Calculated properties

Formula  System  Theory  Remark  Result
oxygen vacancy near the Al₂O₃/GaN(0001) interface  3.2 Å into the amorphous Al2O3 from interface 2, the N face, (000-1), of GaN against Al2O3, at a site bonded to 3 Al  HSE  one site in one model; the glass itself may hold the carrier; this method missed its lab check  ε(+1/0) − E_VBM, GaN 3.13 eV; thermodynamic transition level (+1/0), energy below the conduction band edge of GaN 0.08 eV; thermodynamic transition level ε(+1/0) relative to the valence band maximum of amorphous Al₂O₃ 4.24 eV; trap depth below the conduction band of amorphous Al₂O₃, +1/0 transition 1.20 eV
nitrogen vacancy near the SiO₂/GaN(11̄00) interface  1.8 Å into the GaN from interface 2, at a site bonded to 4 Ga  HISS  one site in one model; one charge is only metastable; not converged with the cell's size; the same calculation in HSE06 missed its lab check  ε(-1/-2) − E_VBM, GaN 5.38 eV; ε(-2/-3) − E_VBM, GaN 5.10 eV
V_N near the interfaces of Si₃N₄ on polar-terminated GaN  1.2 Å into the amorphous Si3N4 from interface 1, the Ga face, (0001), of GaN against Si3N4, at a site bonded to 1 Ga + 2 Si  TASK  one site in one model; the glass itself may hold the carrier; the same calculation in HSE06 missed its lab check  ε(+1/0) − E_VBM, GaN 2.38 eV; ε(0/-1) − E_VBM, GaN 2.46 eV
an N vacancy with added F near the interface of pseudomorphic Al0.25Ga0.75N on GaN(0001)  1.6 Å into the GaN from interface 1, the Ga face, (0001), of GaN against Al0.25Ga0.75N  HISS  one site in one model; a metastable level in HSE06; the same calculation in HSE06 missed its lab check  ε(+2/+1) − E_VBM, GaN 3.38 eV; ε(+1/0) − E_VBM, GaN 2.94 eV